ordered YTe0.8S0.2 (space group I4/mmm) was studied in r2SCAN+rVV10, where its calculated fundamental gap including spin–orbit effects equals 0.00 eV.
Cu2O (space group P21/m) was studied in DFT-r2SCAN, where its Bader volume averaged over Cu sites equals 13.5 Å³ and its Bader volume averaged over O sites equals 10.5 Å³.
Fe3Ni2 (space group R-3m) was studied in DFT-r2SCAN, where its absorption cross section per unit volume of a small sphere in water from 400 to 700 nm equals 15 μm²/μm³ and its absorption cross section per unit volume of a small sphere in water from 700 to 1350 nm equals 5.0 μm²/μm³.
Within r2SCAN+rVV10, Sr5Sb3 (space group P6_3/mcm) is found to have a compression modulus of 34 GPa.